PdIrV₆ (No. 200) by DFT-r2SCAN → absorptive part of the interband relative permittivity at 0.5 eV 115, absorptive part of the interband relative permittivity at 0.75 eV 80, absorptive part of the interband relative permittivity at 1 eV 55, absorptive part of the interband relative permittivity at 1.25 eV 57, absorptive part of the interband relative permittivity at 1.5 eV 59, absorptive part of the interband relative permittivity at 2 eV 35